{"formula": "hexagonal SiC (4H, P6₃mc) with 3.0×10²¹ Ge atoms/cm³ occupying 6.25% of the C positions", "case": "neutral impurity under periodic boundary conditions, hexagonal-layer site surrounded by 4 Si, site-symmetry group 3m, cell held at the undoped r2SCAN lattice, without spin-orbit coupling", "xc": "HSE06 on r²SCAN geometries", "remark": "not checked against measurements; another form is close in energy, and other methods may prefer it", "CBM energy of the doped crystal relative to the pristine CBM, after alignment at the host cores [eV]": -0.041, "Bloch spectral weight of the CB edge [%]": 95, "projection of the CBM state onto Ge [%]": 5.4}
{"formula": "InGaZnO4 (R3m) with Sc on 25% of the Zn sites (3.1×10²¹ cm⁻³)", "case": "crystal with Ga and Zn in separate layers, periodic array of neutral dopants, at the undoped r2SCAN lattice, no spin-orbit coupling", "xc": "r²SCAN", "remark": "not checked against measurements", "CBM energy of the doped crystal relative to the pristine CBM, after alignment at the host cores [eV]": 0.019, "Bloch spectral weight of the CB edge [%]": 98, "projection of the CBM state onto Sc [%]": 1.6}
{"formula": "hexagonal 2H-MoSe₂ (P63/mmc) with Se sites 1.56% occupied by N (5.0×10²⁰ dopants/cm³)", "case": "layered bulk crystal, periodic neutral dopants, pristine r2SCAN+rVV10 cell, no SOC", "xc": "LAK on r²SCAN+rVV10 geometries", "remark": "not checked against measurements; its carriers are neither clearly free nor bound", "CBM energy of the doped crystal relative to the pristine CBM, after alignment at the host cores [eV]": 0.048, "Bloch spectral weight of the CB edge [%]": 93, "projection of the CBM state onto N [%]": 0.2, "minority-minus-majority spin splitting of the conduction band minimum (CBM) [eV]": 0.018}
{"formula": "Ge-substituted InP (F-43m, 1.56% Ge occupancy on the P site, 3.1×10²⁰ cm⁻³)", "case": "periodically repeated neutral impurity, at the pure host's r2SCAN+rVV10 lattice constants, SOC not included", "xc": "TASK on r²SCAN geometries", "remark": "not checked against measurements; its carriers are neither clearly free nor bound", "CBM energy of the doped crystal relative to the pristine CBM, after alignment at the host cores [eV]": 0.031, "Bloch spectral weight of the CB edge [%]": 99, "projection of the CBM state onto Ge [%]": 0.5}
{"formula": "F-43m 3C-SiC with 1.56% Sb occupancy of the C site (7.6×10²⁰ cm⁻³)", "case": "periodic neutral impurities, r2SCAN lattice of the undoped host, spin-orbit coupling neglected", "xc": "HSE06 on r²SCAN geometries", "remark": "not checked against measurements", "CBM energy of the doped crystal relative to the pristine CBM, after alignment at the host cores [eV]": -0.101, "Bloch spectral weight of the CB edge [%]": 98, "projection of the CBM state onto Sb [%]": 2.5}
{"formula": "R3m-phase InGaZnO₄ doped on the Zn site at Lu/(Lu + Zn) = 25 at.% (3.1×10²¹ Lu atoms/cm³)", "case": "host crystal with unmixed Ga and Zn layers at its undoped r2SCAN lattice constants, regularly spaced neutral dopants, without spin-orbit effects", "xc": "HSE06 on r²SCAN geometries", "remark": "not checked against measurements", "CBM energy of the doped crystal relative to the pristine CBM, after alignment at the host cores [eV]": -0.294, "Bloch spectral weight of the CB edge [%]": 98, "projection of the CBM state onto Lu [%]": 3.1}
{"formula": "2H-MoTe2 (P63/mmc) with P on 6.25% of the Te sites (1.6×10²¹ cm⁻³)", "case": "bulk layered crystal, periodic array of neutral dopants, at the undoped r2SCAN+rVV10 lattice, no spin-orbit coupling", "xc": "LAK on r²SCAN+rVV10 geometries", "remark": "not checked against measurements; its carriers are neither clearly free nor bound", "CBM energy of the doped crystal relative to the pristine CBM, after alignment at the host cores [eV]": 0.088, "Bloch spectral weight of the CB edge [%]": 90, "projection of the CBM state onto P [%]": 0.9}
{"formula": "3C-SiC (F-43m) containing 1.8×10²¹ cm⁻³ of substitutional Sn_C (3.7% of the C sublattice)", "case": "periodic neutral impurities, r2SCAN lattice of the undoped host, spin-orbit coupling neglected", "xc": "r²SCAN", "remark": "not checked against measurements", "CBM energy of the doped crystal relative to the pristine CBM, after alignment at the host cores [eV]": -0.044, "Bloch spectral weight of the CB edge [%]": 93, "projection of the CBM state onto Sn [%]": 4.8}
{"formula": "4H-SiC (P63mc) with Ga on 6.25% of the Si sites (3.0×10²¹ cm⁻³)", "case": "periodic array of neutral dopants, site beside 4 C (hexagonal), at the undoped r2SCAN lattice, site symmetry 3m, no spin-orbit coupling", "xc": "r²SCAN", "remark": "not checked against measurements; another form is close in energy, and other methods may prefer it; its carriers are neither clearly free nor bound", "CBM energy of the doped crystal relative to the pristine CBM, after alignment at the host cores [eV]": 0.208, "Bloch spectral weight of the CB edge [%]": 96, "projection of the CBM state onto Ga [%]": 2.6}